hexagonal PtPd [P6̄m2, #187], neutral antisite Pd on the Pt sublattice, 36-atom supercell / hybrid DFT (HSE06) / density of states within about 0.4 eV of the Fermi energy: 1.223 states/eV per atom
Sc2Pt3IrGe4 [C222], Al substituting for Ge (site 1 of 3), 1 in 12 / DFT-PBEsol / ΔE_sub: -0.87 eV
ScPt₂In, (110) film, approximately 7 Å thick / optB86b-vdW / density of states within about 0.2 eV of the Fermi energy: 0.366 states/eV per atom
orthorhombic BaAg₂Bi₂ [Cmme, #67] / DFT-PBEsol / density of states within about 0.4 eV of the Fermi energy: 0.307 states/eV per atom